Computed values

We ran r²SCAN+rVV10 on w-Zn0.67Mg0.33O:Be with Be at 16.7% of cation sites (zero stress, one Zn24Mg16Be8O48 special quasirandom structure (SQS), single-domain) (remark: this method missed its lab check) and found that its piezoelectric strain constant d33 is 13.3 pm/V, its piezoelectric strain constant d31 is -6.1 pm/V, its piezoelectric strain constant d15 is -8.5 pm/V and its piezoelectric strain coefficient d33,f of a laterally clamped film, along c is 6.86 pm/V.
When layer-ordered wurtzite AlN with B on 25% of cation sites, all in every second (0001) cation layer (no applied stress or strain, Al36B12N48 cell, mono-domain) is calculated with r²SCAN+rVV10 (remark: this method missed its lab check), the piezoelectric strain constant d33 is 4.5 pm/V, the piezoelectric strain constant d31 is -1.7 pm/V, the piezoelectric strain constant d15 is -1.5 pm/V and the piezoelectric strain coefficient d33,f of a laterally clamped film, along c is 3.52 pm/V.
When Al0.75Sc0.25N (wurtzite), Mg content 2.08% and Si content 2.08% of cation sites (zero stress, one Al34Sc12SiMgN48 special quasirandom structure (SQS), single-domain) is calculated with r²SCAN+rVV10 (remark: this method missed its lab check), the piezoelectric strain constant d33 is 14.0 pm/V, the piezoelectric strain constant d31 is -5.2 pm/V, the piezoelectric strain constant d15 is -2.7 pm/V and the piezoelectric strain coefficient d33,f of a laterally clamped film, along c is 8.64 pm/V.
When Al0.75Sc0.25N:P (wurtzite, 2.08% of anion sites substituted) (zero stress, one Al36Sc12PN47 special quasirandom structure (SQS), single-domain) is calculated with r2SCAN meta-GGA (remark: the same calculation in r2SCAN+rVV10 missed its lab check), the piezoelectric strain constant d33 is 13.2 pm/V, the piezoelectric strain constant d31 is -4.8 pm/V, the piezoelectric strain constant d15 is -2.3 pm/V and the piezoelectric strain coefficient d33,f of a laterally clamped film, along c is 8.49 pm/V.
We ran DFT-LDA on w-Al0.75Sc0.25N:Y with Y at 16.7% of cation sites (zero stress, one Al28Sc12Y8N48 special quasirandom structure (SQS), single-domain) (remark: the same calculation in r2SCAN+rVV10 missed its lab check) and found that its piezoelectric strain constant d33 is 37.7 pm/V, its piezoelectric strain constant d31 is -14.3 pm/V, its piezoelectric strain constant d15 is -3.5 pm/V and its piezoelectric strain coefficient d33,f of a laterally clamped film, along c is 16.06 pm/V.
When Zn0.67Mg0.33O:S (wurtzite, 2.08% of anion sites substituted) (zero stress, one Zn32Mg16O47S special quasirandom structure (SQS), single-domain) is calculated with DFT (PBEsol) (remark: the same calculation in r2SCAN+rVV10 missed its lab check), the piezoelectric strain constant d33 is 14.9 pm/V, the piezoelectric strain constant d31 is -6.9 pm/V, the piezoelectric strain constant d15 is -11.4 pm/V and the piezoelectric strain coefficient d33,f of a laterally clamped film, along c is 7.47 pm/V.
We ran DFT (PBEsol) on wurtzite AlN with Ga on 12.5% of the cation sites and Gd on 12.5% of the cation sites (stress-free, one quasi-random Al36Ga6Gd6N48 cell, single domain) (remark: the same calculation in r2SCAN+rVV10 missed its lab check) and found that its piezoelectric strain constant d33 is 8.3 pm/V, its piezoelectric strain constant d31 is -3.7 pm/V, its piezoelectric strain constant d15 is -4.8 pm/V and its piezoelectric strain coefficient d33,f of a laterally clamped film, along c is 5.44 pm/V.
We ran DFT-LDA on w-GaN:La with La at 8.33% of cation sites (zero stress, one Ga44La4N48 special quasirandom structure (SQS), single-domain) (remark: the same calculation in r2SCAN+rVV10 missed its lab check) and found that its piezoelectric strain constant d33 is 4.4 pm/V, its piezoelectric strain constant d31 is -2.3 pm/V, its piezoelectric strain constant d15 is -5.0 pm/V and its piezoelectric strain coefficient d33,f of a laterally clamped film, along c is 2.92 pm/V.
When ZrO2:Ge (polar orthorhombic, Pca2_1) with Ge on 3.12% of cation sites and 3.12% of O sites vacant, the vacancies uncompensated (zero stress, single Zr31GeO62 SQS, single domain, axis 1 ∥ long axis, axis 3 ∥ P (fluorite reference)) is calculated with DFT-LDA (remark: not checked against measurements), the piezoelectric strain constant d33 is -4.0 pm/V, the piezoelectric strain constant d31 is -0.3 pm/V, the piezoelectric strain constant d32 is -4.1 pm/V, the piezoelectric strain constant d15 is -1.9 pm/V, the piezoelectric strain constant d24 is 9.3 pm/V and the piezoelectric strain coefficient d33,f of a laterally clamped film, along c is -5.56 pm/V.
We ran r²SCAN+rVV10 on AlN (wurtzite), Li content 12.5% and P content 12.5% of cation sites (zero stress, one Al36Li6P6N48 special quasirandom structure (SQS), single-domain) (remark: this method missed its lab check) and found that its piezoelectric strain constant d33 is 8.1 pm/V, its piezoelectric strain constant d31 is -3.2 pm/V, its piezoelectric strain constant d15 is -3.3 pm/V and its piezoelectric strain coefficient d33,f of a laterally clamped film, along c is 5.76 pm/V.
We ran r2SCAN meta-GGA on wurtzite GaN with Li on 16.7% of the cation sites and Nb on 16.7% of the cation sites (stress-free, one quasi-random Ga32Li8Nb8N48 cell, single domain) (remark: the same calculation in r2SCAN+rVV10 missed its lab check; the gap is narrow, which makes responses unsure) and found that its piezoelectric strain constant d33 is 6.6 pm/V, its piezoelectric strain constant d31 is -2.5 pm/V, its piezoelectric strain constant d15 is -2.5 pm/V and its piezoelectric strain coefficient d33,f of a laterally clamped film, along c is 4.53 pm/V.
When Sr-substituted polar orthorhombic ZrO2 with Sr on 3.12% of cation sites and 1.56% of the O sites vacant to compensate it (zero stress, single Zr31SrO63 SQS, single domain, axis 1 ∥ long axis, axis 3 ∥ P (fluorite reference)) is calculated with DFT-LDA (remark: not checked against measurements), the piezoelectric strain constant d33 is -3.6 pm/V, the piezoelectric strain constant d31 is 0.1 pm/V, the piezoelectric strain constant d32 is -3.8 pm/V, the piezoelectric strain constant d15 is -1.8 pm/V, the piezoelectric strain constant d24 is 8.5 pm/V and the piezoelectric strain coefficient d33,f of a laterally clamped film, along c is -4.87 pm/V.
We ran HSE06 hybrid DFT on ZrO2:(La,Mo) in the polar Pca2₁ phase, on 6.25% and 3.12% of cation sites respectively (zero stress, single Zr29La2MoO64 SQS, single domain, axis 1 ∥ long axis, axis 3 ∥ P (fluorite reference)) (remark: not checked against measurements) and found that its piezoelectric strain constant d33 is -1.5 pm/V, its piezoelectric strain constant d31 is -7.1 pm/V, its piezoelectric strain constant d32 is -2.4 pm/V, its piezoelectric strain constant d15 is -6.7 pm/V, its piezoelectric strain constant d24 is 8.0 pm/V and its piezoelectric strain coefficient d33,f of a laterally clamped film, along c is -3.96 pm/V.
When vacancy-compensated Y-doped Pca2₁ ZrO2 (Y on 6.25% of cation sites, vacancies on 1.56% of O sites) with the dopants filling adjacent cation planes normal to b in turn (zero stress, Zr30Y2O63 supercell, single domain, axis 1 ∥ long axis, axis 3 ∥ P (fluorite reference)) is calculated with DFT-LDA (remark: not checked against measurements), the piezoelectric strain constant d33 is -4.1 pm/V, the piezoelectric strain constant d31 is 0.6 pm/V, the piezoelectric strain constant d32 is -3.6 pm/V, the piezoelectric strain constant d15 is -1.3 pm/V, the piezoelectric strain constant d24 is 9.6 pm/V and the piezoelectric strain coefficient d33,f of a laterally clamped film, along c is -5.17 pm/V.
We ran r²SCAN+rVV10 on wurtzite Al0.67Sc0.33N with Mg on 2.08% of the cation sites and Hf on 2.08% of the cation sites (stress-free, one quasi-random Al30Sc16HfMgN48 cell, single domain) (remark: this method missed its lab check) and found that its piezoelectric strain constant d33 is 25.4 pm/V, its piezoelectric strain constant d31 is -9.1 pm/V, its piezoelectric strain constant d15 is -2.3 pm/V and its piezoelectric strain coefficient d33,f of a laterally clamped film, along c is 13.16 pm/V.
When GaN (wurtzite), Ca content 25% and Ti content 25% of cation sites (zero stress, one Ga24Ca12Ti12N48 special quasirandom structure (SQS), single-domain) is calculated with r²SCAN+rVV10 (remark: this method missed its lab check), the piezoelectric strain constant d33 is 14.8 pm/V, the piezoelectric strain constant d31 is -6.0 pm/V, the piezoelectric strain constant d15 is -4.2 pm/V and the piezoelectric strain coefficient d33,f of a laterally clamped film, along c is 7.85 pm/V.